Ba(OH)Br·4H2O (#2) was studied in r²SCAN+rVV10, where its hole density of states mass equals 11 m_e, its effective density of valence states at 300 K equals 8.7e+20 per cm³ and its distance to the next valence band equals 0.09 eV. Within r2SCAN, Ta4ZnGa (#124) is found to have a plasma frequency of 3.70 eV, a rms Fermi velocity of 3.86 ×10⁵ m/s, a resistivity times mean free path of 14.7 ×10⁻¹⁶ Ω m², a lowest plasma frequency of 3.06 eV, a highest plasma frequency of 4.73 eV and a resistivity times mean free path along best axis of 8.87 ×10⁻¹⁶ Ω m². Within r2SCAN, La2Pd2Pt4P (I4/mmm) is found to have a states at the Fermi level of 0.39 per eV per atom. Within r2SCAN, Ba2SrGa2Al3 (#194) is found to have a nearest neighbours (Ga–Al) of 2.71 Å, a nearest neighbours (Ba–Ga) of 3.38 Å and a nearest neighbours (Sr–Ga) of 3.75 Å. Cr4O7 (#2) was studied in r²SCAN+U, where its states at the Fermi level per eV per atom of its element (Cr 3d) equals 0.33 and its states at the Fermi level per eV per atom of its element (O 2p) equals 0.18. LiYbSb (#62) was studied in r2SCAN, where its sunlight absorbed by an opaque piece equals 67 %, its daylight through a 10 nm film equals 50 %, its width of hyperbolic range equals 0.00 eV and its mean interband ε2 from 800 to 2500 nm equals 7.2. Sc4CS (#74) was studied in r2SCAN, where its shear modulus equals 44.4 GPa, its Young's modulus equals 111 GPa, its Poisson ratio equals 0.25, its density equals 3.19 g/cm³, its hydrostatic bulk modulus equals 74.6 GPa and its universal anisotropy index equals 0.81. Within r2SCAN, Bi3GaO6 (#14) is found to have a distance to the next valence band of 0.00 eV.